Calculated properties

WS3 in Pm-3m, -1.2% biaxial strain in the (111) plane; DFT (PBEsol) (remark: doubtful); lowest optical phonon frequency at Γ (imaginary shown as negative): 59.45 cm⁻¹
tetragonal Pb₂HfZrO₆ in P4/mmm, at 5 GPa; DFT (PBE); lowest optical phonon frequency at Γ (imaginary shown as negative): -114.9 cm⁻¹
zinc-blende InSb in F4̄3m, -1.5% biaxial strain in the (001) plane; PET-OMat-S (machine-learned potential); lowest optical phonon frequency at Γ (imaginary shown as negative): 162.1 cm⁻¹
BiSbTe3, sheet, -0.5% biaxial strain in its plane; DFT (PBEsol); lowest optical phonon frequency at Γ (imaginary shown as negative): 43.19 cm⁻¹